Relaxed structures from a DFT study of interstitial H near the interface of SiO2 on Si0.5Ge0.5(001) strained to Si

They can include metastable forms and reference structures, such as a clean host or a free molecule. Learned potentials proposed many of the starting structures, and made any amorphous part.

A periodic cell (Ge44H7O69Si89, charge -1), relaxed in r2SCAN:
209
Lattice="10.8886 0 0 0 10.8886 0 0.5626 0.159 30.5215" pbc="T T T"
O 2.85 8.197 0.111
O 8.354 2.677 0.268
H 1.619 4.278 0.483
Si 1.672 7.112 0.525
Si 4.426 4.091 0.598
Si 3.95 9.319 0.636
Si 1.341 1.239 0.724
Si 7.265 1.552 0.79
Si 9.41 3.812 0.843
Si 7.485 7.36 0.8
Si 9.141 9.107 0.778
Si 2.483 5.094 1.449
Si 8.301 5.507 2.038
Ge 0.162 8.248 1.978
Ge 5.575 8.181 1.992
Si 2.826 10.878 2.023
Ge 5.734 2.826 2.097
Si 8.257 10.817 2.135
Ge 0.084 2.633 2.161
Ge 4.056 6.635 3.215
Ge 4.224 1.402 3.378
Si 1.528 4.077 3.38
Ge 9.726 6.81 3.441
Ge 9.602 1.277 3.55
Si 7.01 4.198 3.527
Si 6.854 9.54 3.481
Si 1.515 9.557 3.458
Si 2.933 8.168 4.725
Si 2.898 2.797 4.792
Ge 0.2 5.413 4.849
Ge 5.524 5.51 4.823
Si 8.307 8.208 4.802
Si 8.328 2.785 4.869
Ge 0.149 10.834 4.922
Ge 5.536 10.904 4.882
Ge 1.558 1.404 6.223
Si 4.217 4.116 6.236
Ge 1.596 6.846 6.207
Ge 6.984 6.832 6.234
Si 4.151 9.523 6.228
Ge 6.971 1.406 6.253
Si 9.684 4.088 6.26
Si 9.621 9.505 6.271
Si 2.877 5.438 7.643
Si 8.317 5.426 7.626
Ge 0.163 8.184 7.635
Ge 5.59 8.234 7.635
Si 2.848 10.875 7.633
Si 8.299 10.88 7.649
Ge 0.175 2.762 7.67
Ge 5.592 2.792 7.658
Ge 4.188 1.379 9.021
Ge 9.664 6.785 9.035
Si 1.518 9.545 9.048
Ge 9.645 1.367 9.067
Si 1.56 4.1 9.061
Si 6.997 4.109 9.062
Ge 4.215 6.826 9.059
Si 6.957 9.564 9.06
Si 8.311 8.185 10.399
Si 2.898 2.765 10.454
Si 8.316 2.77 10.476
Ge 5.612 5.433 10.473
Ge 11.044 5.4 10.459
Si 2.864 8.225 10.452
Ge 5.559 10.909 10.452
Ge 11.032 10.857 10.48
Si 9.605 9.496 11.823
Ge 1.571 1.372 11.857
Ge 6.924 1.416 11.879
Si 4.232 4.089 11.874
Si 9.674 4.082 11.888
Ge 1.552 6.795 11.85
Ge 7.017 6.828 11.871
Si 4.178 9.586 11.86
Ge 10.968 8.129 13.214
Ge 5.594 8.258 13.202
Si 8.228 10.818 13.181
Ge 11.078 2.74 13.269
Si 2.919 5.427 13.263
Si 8.349 5.427 13.291
Si 2.872 10.901 13.327
Ge 5.571 2.807 13.379
Ge 9.614 1.259 14.512
Ge 4.278 6.864 14.63
Si 1.465 9.455 14.561
Si 1.6 4.086 14.659
Si 7.03 4.157 14.748
Si 6.922 9.549 14.676
Ge 4.181 1.407 14.828
Ge 9.651 6.789 14.765
Si 10.941 10.726 15.87
Si 8.382 2.667 15.976
Si 2.809 8.178 15.973
Ge 11.135 5.392 16.099
Ge 5.823 5.715 16.123
Si 8.271 8.242 16.087
Si 3.029 3.002 16.224
Ge 5.625 10.895 16.183
O 1.09 0.885 16.59
Si 10.09 3.612 17.256
Si 7.324 1.169 17.428
Si 4.24 4.607 17.361
Si 1.839 6.586 17.396
Si 3.986 9.609 17.366
Si 9.445 9.755 17.377
Si 0.814 2.005 17.728
O 2.308 2.659 17.72
Ge 6.951 7.183 17.778
O 3.078 5.641 17.917
O 8.421 10.933 17.927
H 3.076 10.557 18.069
O 5.02 3.974 18.646
H 9.67 3.998 18.616
O 6.814 2.004 18.738
O 1.124 7.212 18.722
O 10.005 8.963 18.708
Si 5.343 8.548 18.891
O 11.237 1.207 19.059
Si 6.329 3.402 19.393
O 7.555 4.473 19.425
Si 10.649 7.666 19.449
O 9.608 6.409 19.466
Si 8.024 6.027 19.651
O 5.953 9.834 19.741
O 4.748 7.523 20.039
Si 10.947 1.221 20.644
O 5.861 3.108 20.897
O 11.056 8.121 20.948
O 9.355 1.16 21.004
O 0.694 2.583 21.203
O 7.761 6.324 21.241
Si 5.662 10.39 21.24
O 4.676 0.777 21.304
O 0.726 10.757 21.257
O 3.281 2.948 21.555
Si 4.57 7.653 21.648
Si 4.745 2.331 21.762
O 1.611 4.952 21.911
Si 10.957 9.421 21.904
O 7.064 10.87 21.856
O 3.046 7.259 22.015
Si 8.617 0.24 22.131
Si 1.803 3.335 22.097
O 4.954 9.178 22.064
O 9.379 9.701 22.162
O 5.523 6.636 22.454
Si 7.028 6.101 22.676
Si 2.344 6.057 22.84
O 7.022 4.545 23.149
O 5.26 2.506 23.288
O 0.817 9.142 23.298
O 8.753 0.964 23.558
O 1.531 2.83 23.605
O 3.483 5.225 23.633
O 1.346 6.666 23.946
O 7.699 6.986 23.853
Si 6.244 3.493 24.122
H 1.966 3.251 24.355
Si 0.674 8.037 24.47
O 10.021 7.729 24.737
Si 8.134 1.205 25.026
O 7.25 2.563 24.976
O 5.362 4.356 25.167
Si 3.945 5.122 25.171
Si 8.584 7.203 25.193
O 7.238 10.799 25.458
O 4.091 6.594 25.804
O 1.361 8.577 25.806
O 2.77 4.24 25.864
O 9.39 1.429 26.015
O 8.705 5.774 25.958
O 7.976 8.343 26.177
O 5.466 8.846 26.24
H 2.82 10.569 26.352
Si 6.923 9.546 26.454
O 0.815 2.688 26.701
Si 4.576 7.663 26.927
Si 2.148 9.411 26.951
Si 10.204 2.231 27.158
Si 2.087 3.572 27.174
Si 9.01 5.185 27.444
O 9.382 3.601 27.459
O 3.27 8.385 27.558
O 3.199 2.619 27.848
O 5.37 4.138 27.89
O 10.261 6.05 28.03
O 5.44 6.819 28.013
O 6.988 10.139 27.964
O 5.459 1.405 28.148
O 1.091 9.937 28.055
O 1.669 4.754 28.178
O 7.665 5.383 28.311
O 10.377 1.183 28.387
Si 4.678 2.784 28.485
Si 6.079 5.436 28.588
Si 6.199 0.225 28.999
Si 0.574 5.587 29.036
Si 11.044 10.759 29.094
O 1.33 6.848 29.709
O 9.926 9.761 29.719
O 5.116 10.229 29.816
H 7.776 7.268 29.887
O 7.243 0.954 29.983
O 4.627 3.007 30.08
O 10.732 4.596 30.068
O 5.814 5.346 30.183
H 2.523 2.286 30.262
O 1.018 0.326 30.371

A periodic cell (Ge44H7O69Si89, charge -1), relaxed in r2SCAN:
209
Lattice="10.8886 0 0 0 10.8886 0 0.5626 0.159 30.5215" pbc="T T T"
O 2.845 8.172 0.168
O 8.347 2.677 0.267
Si 4.089 4.188 0.314
Si 1.686 7.08 0.638
Si 3.924 9.335 0.637
Si 1.362 1.311 0.753
Si 7.191 1.598 0.78
Si 9.417 3.789 0.844
Si 7.492 7.372 0.768
Si 9.129 9.144 0.779
Ge 5.575 2.929 1.941
Si 2.811 5.414 1.937
Si 2.825 0.018 2.034
Si 8.288 5.51 2.003
Ge 5.606 8.238 1.96
Ge 0.125 8.258 1.983
Si 8.227 10.864 2.118
Ge 0.076 2.656 2.202
Ge 4.194 6.785 3.35
Ge 4.249 1.439 3.353
Si 1.514 4.11 3.424
Si 6.959 4.148 3.433
Ge 9.696 6.803 3.436
Si 1.485 9.577 3.441
Si 6.865 9.569 3.497
Ge 9.585 1.283 3.57
Si 2.88 2.774 4.793
Si 8.285 2.795 4.846
Ge 5.558 5.444 4.842
Si 2.87 8.207 4.766
Si 8.293 8.205 4.803
Ge 5.514 0.03 4.878
Ge 0.145 5.41 4.874
Ge 0.128 10.831 4.934
Ge 1.536 1.402 6.232
Si 4.181 4.101 6.241
Ge 1.556 6.835 6.222
Ge 6.963 6.836 6.236
Si 4.144 9.54 6.239
Ge 6.952 1.411 6.251
Si 9.632 4.082 6.268
Si 9.6 9.501 6.279
Si 2.858 5.439 7.649
Si 8.285 5.425 7.638
Ge 5.566 8.23 7.643
Si 2.824 10.876 7.643
Si 8.278 10.884 7.65
Ge 0.143 2.762 7.669
Ge 5.572 2.79 7.662
Ge 11.027 8.187 7.651
Ge 4.17 1.378 9.027
Ge 9.641 6.783 9.042
Ge 9.624 1.364 9.073
Si 1.535 4.097 9.06
Si 6.969 4.109 9.072
Ge 4.194 6.824 9.069
Si 1.499 9.544 9.059
Si 6.939 9.564 9.061
Si 8.291 8.186 10.404
Si 2.876 2.763 10.456
Si 8.295 2.769 10.481
Ge 5.59 5.432 10.484
Ge 11.024 5.397 10.464
Si 2.845 8.223 10.461
Ge 5.541 10.907 10.456
Ge 11.012 10.858 10.488
Si 9.586 9.495 11.829
Ge 1.553 1.371 11.864
Ge 6.905 1.415 11.884
Si 4.21 4.085 11.88
Si 9.654 4.079 11.893
Ge 1.532 6.792 11.855
Ge 6.999 6.828 11.876
Si 4.162 9.585 11.866
Ge 10.951 8.129 13.218
Ge 5.579 8.258 13.209
Si 8.209 10.817 13.187
Ge 11.06 2.739 13.275
Si 2.9 5.425 13.267
Si 8.333 5.427 13.295
Si 2.856 10.901 13.332
Ge 5.551 2.804 13.384
Ge 9.598 1.256 14.515
Ge 4.264 6.861 14.632
Si 1.451 9.453 14.565
Si 1.584 4.085 14.665
Si 6.906 9.549 14.684
Ge 4.165 1.403 14.837
Si 7.013 4.155 14.751
Ge 9.636 6.789 14.769
Si 10.928 10.727 15.872
Si 8.366 2.665 15.978
Si 2.798 8.176 15.974
Ge 11.12 5.393 16.104
Ge 5.811 5.716 16.129
Si 8.262 8.245 16.09
Si 3.015 3.002 16.229
Ge 5.607 10.892 16.195
O 1.078 0.89 16.584
Si 10.073 3.612 17.257
Si 7.31 1.169 17.432
Si 4.23 4.606 17.366
Si 1.829 6.586 17.396
Si 3.973 9.598 17.379
Si 9.435 9.758 17.382
Si 0.799 2.007 17.726
O 2.292 2.661 17.723
Ge 6.946 7.184 17.781
O 3.066 5.64 17.919
O 8.408 10.933 17.93
H 3.059 10.545 18.078
H 9.653 3.995 18.617
O 6.806 2.008 18.741
O 5.011 3.975 18.651
O 1.118 7.219 18.718
O 9.996 8.965 18.711
Si 5.342 8.545 18.902
O 11.217 1.206 19.052
Si 6.322 3.406 19.398
O 7.548 4.478 19.427
O 9.607 6.411 19.465
Si 10.645 7.67 19.451
Si 8.023 6.029 19.656
O 5.943 9.839 19.743
O 4.777 7.511 20.056
Si 10.945 1.226 20.641
O 5.859 3.11 20.901
O 11.063 8.126 20.945
O 9.358 1.163 21.017
O 0.696 2.594 21.185
O 7.769 6.329 21.245
Si 5.666 10.39 21.247
O 0.735 10.765 21.245
O 4.683 0.779 21.318
O 3.279 2.95 21.548
Si 4.592 7.647 21.665
Si 4.743 2.336 21.769
O 1.609 4.957 21.912
Si 10.976 9.428 21.902
O 7.075 10.86 21.854
O 3.067 7.249 22.018
Si 8.625 0.236 22.141
Si 1.801 3.338 22.09
O 4.962 9.178 22.072
O 9.399 9.704 22.171
O 5.55 6.644 22.485
Si 7.054 6.093 22.689
Si 2.354 6.053 22.843
O 7.048 4.529 23.133
O 5.253 2.52 23.295
O 0.859 9.154 23.283
O 8.75 0.952 23.571
O 1.525 2.821 23.591
O 3.49 5.208 23.622
O 7.745 6.951 23.873
O 1.368 6.677 23.951
Si 6.258 3.496 24.119
H 1.981 3.214 24.344
Si 0.71 8.061 24.465
O 10.05 7.777 24.723
Si 8.132 1.197 25.04
O 7.247 2.554 24.977
O 5.402 4.395 25.154
Si 3.961 5.112 25.16
Si 8.637 7.207 25.203
O 7.244 10.79 25.483
O 2.823 4.179 25.842
O 4.058 6.589 25.79
O 1.395 8.606 25.801
O 9.389 1.442 26.02
O 8.83 5.801 25.989
O 8.002 8.334 26.18
O 5.484 8.813 26.229
H 2.868 10.579 26.37
Si 6.934 9.522 26.464
O 0.853 2.639 26.661
Si 4.582 7.637 26.918
Si 2.186 9.421 26.957
Si 10.236 2.233 27.143
Si 2.112 3.536 27.151
O 9.457 3.621 27.468
Si 9.051 5.196 27.483
O 3.292 8.379 27.564
O 3.2 2.597 27.877
O 5.405 4.069 27.881
O 5.443 6.768 27.978
O 6.997 10.079 27.985
O 5.465 1.33 28.069
O 1.626 4.754 28.075
O 1.13 9.945 28.067
O 10.243 6.054 28.197
O 7.669 5.365 28.281
O 10.397 1.19 28.374
Si 4.708 2.713 28.472
Si 6.083 5.39 28.575
Si 6.2 0.198 28.986
Si 0.621 5.524 29.077
Si 11.092 10.794 29.093
O 9.985 9.8 29.739
O 1.426 6.71 29.821
O 5.105 10.213 29.814
H 3.538 4.766 29.869
H 7.751 7.303 29.858
O 7.239 0.935 29.971
O 4.771 2.817 30.081
O 10.906 4.458 30.121
O 5.861 5.313 30.174
O 1.088 0.422 30.331
H 2.543 2.457 30.381

A periodic cell (Ge44H7O69Si89, net moment 1 μB), relaxed in r2SCAN:
209
Lattice="10.8886 0 0 0 10.8886 0 0.5626 0.159 30.5215" pbc="T T T"
O 2.847 8.204 0.104
O 8.38 2.669 0.263
Si 1.675 7.127 0.536
Si 4.46 4.104 0.605
H 1.742 4.337 0.562
Si 3.934 9.342 0.609
Si 1.336 1.255 0.718
Si 7.285 1.542 0.766
Si 9.434 3.804 0.839
Si 7.509 7.348 0.761
Si 9.148 9.105 0.752
Si 2.569 5.162 1.553
Ge 5.606 8.215 1.916
Si 8.307 5.5 2.019
Ge 0.148 8.24 1.972
Si 2.82 10.885 2.013
Ge 5.747 2.798 2.081
Si 8.267 10.809 2.118
Ge 0.097 2.642 2.178
Ge 4.193 6.768 3.313
Ge 4.224 1.393 3.37
Si 1.53 4.076 3.416
Ge 9.723 6.794 3.434
Si 1.495 9.562 3.437
Ge 9.607 1.265 3.546
Si 7.026 4.17 3.502
Si 6.865 9.536 3.482
Si 2.896 2.772 4.801
Ge 5.546 5.444 4.841
Si 2.871 8.181 4.752
Si 8.307 8.192 4.795
Si 8.327 2.763 4.867
Ge 0.18 5.402 4.864
Ge 0.14 10.82 4.925
Ge 5.532 10.892 4.874
Ge 1.548 1.388 6.227
Ge 1.571 6.823 6.228
Ge 6.98 6.831 6.234
Si 4.156 9.514 6.229
Ge 6.964 1.392 6.253
Si 4.197 4.089 6.251
Si 9.671 4.068 6.266
Si 9.612 9.492 6.273
Si 8.304 5.408 7.627
Ge 0.147 8.176 7.648
Ge 5.577 8.216 7.641
Si 2.837 10.859 7.635
Ge 0.165 2.746 7.675
Ge 5.587 2.773 7.664
Si 2.87 5.426 7.654
Si 8.291 10.867 7.65
Ge 4.18 1.362 9.024
Ge 9.65 6.771 9.038
Ge 9.636 1.351 9.071
Si 1.549 4.086 9.065
Si 6.986 4.097 9.067
Ge 4.206 6.812 9.069
Si 1.51 9.533 9.054
Si 6.95 9.552 9.061
Si 8.3 8.173 10.402
Si 2.889 2.75 10.456
Si 8.307 2.757 10.478
Ge 5.606 5.421 10.48
Ge 11.033 5.387 10.462
Si 2.855 8.213 10.458
Ge 11.025 10.847 10.485
Ge 5.552 10.895 10.455
Si 9.597 9.485 11.824
Ge 1.562 1.362 11.862
Ge 6.915 1.407 11.881
Si 4.224 4.076 11.876
Si 9.664 4.07 11.891
Ge 1.541 6.785 11.852
Ge 7.009 6.819 11.877
Si 4.17 9.575 11.864
Ge 10.959 8.12 13.217
Ge 5.587 8.249 13.207
Si 8.22 10.809 13.18
Ge 11.07 2.731 13.272
Si 2.911 5.418 13.261
Si 8.343 5.418 13.294
Si 2.866 10.892 13.33
Ge 5.563 2.797 13.381
Ge 9.604 1.25 14.511
Ge 4.271 6.854 14.63
Si 1.459 9.446 14.562
Si 1.593 4.08 14.659
Si 6.916 9.543 14.679
Ge 4.175 1.397 14.831
Si 7.022 4.15 14.75
Ge 9.644 6.781 14.768
Si 10.936 10.722 15.869
Si 8.376 2.66 15.975
Si 2.805 8.171 15.971
Ge 11.13 5.386 16.1
Ge 5.819 5.712 16.125
Si 8.268 8.239 16.086
Si 3.026 2.998 16.222
Ge 5.618 10.887 16.186
O 1.085 0.888 16.575
Si 10.084 3.607 17.254
Si 7.318 1.165 17.43
Si 4.237 4.601 17.362
Si 1.835 6.581 17.397
Si 3.978 9.602 17.367
Si 9.443 9.752 17.379
Si 0.811 2.001 17.723
O 2.304 2.655 17.714
Ge 6.948 7.184 17.777
O 3.073 5.635 17.913
O 8.415 10.928 17.923
H 3.062 10.553 18.058
O 5.019 3.969 18.643
H 9.66 3.995 18.611
O 6.813 2.004 18.736
O 1.122 7.211 18.718
O 10.004 8.96 18.705
Si 5.342 8.552 18.895
O 11.233 1.199 19.049
Si 6.33 3.403 19.393
O 7.555 4.475 19.417
Si 10.648 7.665 19.45
O 9.608 6.408 19.461
Si 8.024 6.027 19.648
O 5.946 9.844 19.736
O 4.759 7.523 20.043
Si 10.947 1.224 20.636
O 5.866 3.114 20.897
O 11.058 8.123 20.945
O 9.356 1.163 20.994
O 0.695 2.591 21.185
O 7.757 6.332 21.233
Si 5.659 10.4 21.237
O 4.675 0.788 21.303
O 0.727 10.762 21.251
O 3.281 2.966 21.54
Si 4.573 7.661 21.652
Si 4.742 2.342 21.758
O 1.604 4.959 21.919
Si 10.959 9.426 21.898
O 7.063 10.876 21.852
O 3.05 7.261 22.012
Si 8.618 0.243 22.121
Si 1.801 3.34 22.085
O 4.948 9.19 22.061
O 9.38 9.704 22.156
O 5.532 6.657 22.47
Si 7.035 6.111 22.674
Si 2.347 6.062 22.84
O 7.025 4.553 23.141
O 5.25 2.523 23.288
O 0.819 9.15 23.294
O 8.76 0.967 23.55
O 1.534 2.82 23.589
O 3.491 5.231 23.629
O 7.722 6.984 23.852
O 1.364 6.679 23.957
Si 6.245 3.504 24.113
H 1.987 3.229 24.334
Si 0.687 8.052 24.469
O 10.038 7.739 24.756
Si 8.132 1.213 25.01
O 7.251 2.571 24.966
O 5.378 4.373 25.169
Si 3.953 5.122 25.164
Si 8.597 7.213 25.192
O 7.231 10.808 25.443
O 4.078 6.588 25.82
O 1.373 8.607 25.804
O 2.789 4.218 25.851
O 9.378 1.437 26.016
O 8.722 5.792 25.977
O 7.978 8.353 26.173
O 5.465 8.846 26.217
Si 6.918 9.553 26.43
H 2.837 10.598 26.356
O 0.812 2.69 26.689
Si 4.575 7.673 26.917
Si 2.164 9.436 26.945
Si 10.2 2.238 27.146
Si 2.083 3.573 27.154
O 9.393 3.612 27.472
Si 9.005 5.191 27.455
O 3.28 8.406 27.56
O 3.176 2.625 27.872
O 5.336 4.165 27.901
O 6.968 10.15 27.943
O 5.443 6.845 28.019
O 1.666 4.776 28.139
O 10.233 6.055 28.097
O 1.119 9.959 28.069
O 5.454 1.44 28.166
O 7.652 5.371 28.316
O 10.376 1.193 28.381
Si 4.655 2.808 28.494
Si 6.067 5.456 28.581
Si 6.198 0.24 28.978
Si 0.586 5.579 29.035
Si 11.048 10.775 29.084
O 1.362 6.819 29.731
O 9.936 9.76 29.701
O 5.111 10.253 29.808
H 7.789 7.26 29.851
O 7.258 0.945 29.967
O 4.599 3.044 30.094
O 10.828 4.556 30.096
O 5.81 5.372 30.187
H 2.513 2.302 30.254
O 0.985 0.351 30.389

A periodic cell (Ge44H7O69Si89, charge -1), relaxed in r2SCAN:
209
Lattice="10.8886 0 0 0 10.8886 0 0.5626 0.159 30.5215" pbc="T T T"
O 2.85 8.299 0.097
Si 1.98 6.871 0.164
O 8.386 2.673 0.287
Si 3.938 9.386 0.629
Si 1.328 1.264 0.742
Si 4.417 4.138 0.699
Si 7.304 1.532 0.776
Si 9.444 3.811 0.837
Si 7.528 7.367 0.778
Si 9.232 9.065 0.786
Ge 0.309 8.083 1.822
Si 2.795 5.398 1.892
Ge 5.623 8.249 1.929
Si 8.327 5.515 2.02
Si 2.807 10.89 2.043
Ge 5.754 2.78 2.082
Si 8.31 10.795 2.106
Ge 0.111 2.672 2.183
Ge 4.203 6.78 3.301
Ge 4.219 1.401 3.383
Si 1.545 4.1 3.424
Ge 9.771 6.841 3.389
Si 1.458 9.507 3.391
Ge 9.619 1.281 3.549
Si 7.038 4.17 3.488
Si 6.888 9.558 3.481
Si 2.876 8.194 4.735
Si 2.892 2.775 4.812
Ge 5.561 5.453 4.828
Si 8.328 8.195 4.778
Si 8.334 2.774 4.868
Ge 0.162 5.417 4.853
Ge 0.155 10.807 4.901
Ge 5.538 10.898 4.875
Ge 1.548 1.375 6.223
Ge 6.969 1.399 6.25
Si 4.204 4.103 6.243
Ge 1.578 6.825 6.211
Ge 6.992 6.833 6.216
Si 4.159 9.512 6.221
Si 9.676 4.079 6.268
Si 9.617 9.501 6.262
Si 2.874 5.435 7.647
Si 8.306 5.416 7.625
Ge 0.156 8.182 7.633
Ge 5.588 8.218 7.63
Si 2.844 10.856 7.63
Si 8.296 10.872 7.645
Ge 0.171 2.747 7.668
Ge 5.592 2.784 7.658
Ge 4.184 1.368 9.014
Ge 9.656 6.78 9.03
Si 1.514 9.534 9.05
Ge 9.64 1.358 9.067
Si 1.554 4.089 9.057
Si 6.989 4.104 9.065
Ge 4.212 6.82 9.062
Si 6.954 9.555 9.054
Si 8.305 8.179 10.397
Ge 5.555 10.9 10.449
Si 2.893 2.753 10.45
Si 8.311 2.763 10.476
Ge 5.606 5.426 10.476
Ge 11.036 5.392 10.454
Si 2.859 8.217 10.455
Ge 11.027 10.85 10.48
Ge 1.543 6.787 11.849
Si 9.599 9.489 11.822
Ge 1.565 1.365 11.857
Ge 6.918 1.41 11.878
Si 4.225 4.08 11.873
Si 9.667 4.077 11.887
Ge 7.011 6.823 11.872
Si 4.173 9.582 11.86
Ge 10.96 8.123 13.215
Ge 5.589 8.254 13.203
Si 8.223 10.813 13.181
Ge 11.073 2.736 13.268
Si 2.911 5.42 13.26
Si 8.344 5.423 13.292
Si 2.866 10.896 13.327
Ge 5.566 2.802 13.378
Ge 9.609 1.256 14.511
Ge 4.27 6.858 14.627
Si 1.457 9.451 14.56
Si 1.593 4.082 14.66
Si 7.024 4.155 14.75
Si 6.916 9.546 14.677
Ge 4.175 1.403 14.828
Ge 9.643 6.785 14.77
Si 10.935 10.725 15.87
Si 8.377 2.664 15.975
Si 2.8 8.173 15.97
Ge 11.129 5.387 16.102
Ge 5.816 5.716 16.126
Si 8.261 8.24 16.091
Si 3.025 3 16.223
Ge 5.619 10.893 16.184
O 1.082 0.88 16.596
Si 10.084 3.606 17.26
Si 7.318 1.169 17.428
Si 4.235 4.605 17.362
Si 1.832 6.584 17.399
Si 3.974 9.609 17.359
Si 9.438 9.754 17.376
Si 0.812 2.002 17.734
O 2.305 2.657 17.717
Ge 6.936 7.19 17.786
O 3.072 5.639 17.918
O 8.416 10.933 17.927
H 3.061 10.56 18.054
O 5.016 3.973 18.647
H 9.66 3.996 18.616
O 6.812 2.009 18.736
O 1.118 7.21 18.724
O 10.003 8.964 18.705
Si 5.323 8.559 18.896
O 0.36 1.21 19.073
Si 6.329 3.407 19.392
O 7.552 4.481 19.421
O 9.6 6.415 19.468
Si 10.643 7.669 19.452
Si 8.015 6.035 19.654
O 5.925 9.851 19.738
O 4.721 7.541 20.046
Si 10.945 1.232 20.656
O 5.869 3.114 20.898
O 11.05 8.128 20.948
O 9.348 1.177 20.994
O 0.691 2.595 21.216
O 7.748 6.334 21.242
Si 5.637 10.414 21.236
O 4.652 0.801 21.303
O 0.708 10.765 21.279
O 3.28 2.991 21.53
Si 4.549 7.676 21.657
Si 4.735 2.356 21.758
O 7.041 10.903 21.839
Si 10.927 9.425 21.908
O 1.601 4.964 21.959
O 3.031 7.274 22.036
Si 8.598 0.253 22.111
Si 1.806 3.345 22.107
O 4.93 9.205 22.064
O 9.342 9.704 22.127
O 5.515 6.67 22.458
Si 7.017 6.128 22.682
Si 2.34 6.075 22.879
O 6.999 4.574 23.157
O 5.234 2.538 23.288
O 0.747 9.142 23.32
O 8.748 0.965 23.543
O 1.571 2.804 23.606
O 3.492 5.263 23.672
O 7.696 7.018 23.85
O 1.341 6.688 23.98
Si 6.228 3.515 24.126
H 2.009 3.217 24.359
Si 0.645 8.047 24.505
O 10.008 7.698 24.816
Si 8.106 1.203 25.002
O 7.244 2.574 24.953
O 5.361 4.361 25.197
Si 3.936 5.114 25.215
Si 8.54 7.218 25.221
O 7.179 10.807 25.399
O 2.766 4.182 25.849
O 1.346 8.622 25.819
O 4.059 6.564 25.898
O 9.346 1.4 26.015
O 8.594 5.785 25.986
O 7.933 8.382 26.18
O 5.419 8.851 26.224
H 2.822 10.602 26.35
Si 6.863 9.579 26.427
O 0.75 2.697 26.684
Si 4.549 7.684 26.969
Si 2.139 9.456 26.959
Si 10.146 2.225 27.152
Si 2.011 3.593 27.161
O 9.302 3.584 27.439
Si 8.889 5.157 27.457
O 3.246 8.425 27.582
O 3.078 2.659 27.934
O 6.903 10.236 27.91
O 5.186 4.247 27.956
O 1.563 4.845 28.058
O 10.097 6.03 28.1
O 5.457 6.91 28.07
O 1.095 10 28.064
O 5.396 1.535 28.231
O 7.554 5.31 28.335
O 10.329 1.194 28.39
Si 4.551 2.876 28.568
Si 5.988 5.488 28.657
Si 6.172 0.316 28.99
Si 11.368 5.587 29.011
Si 11.022 10.787 29.105
H 3.389 6.281 29.684
O 9.933 9.761 29.722
O 1.134 6.846 29.757
O 5.115 10.326 29.839
O 7.28 0.99 29.942
H 7.797 7.269 29.869
O 10.839 4.475 30.053
O 4.479 3.127 30.162
H 2.481 2.335 30.29
O 5.801 5.38 30.266
O 0.97 0.388 30.389
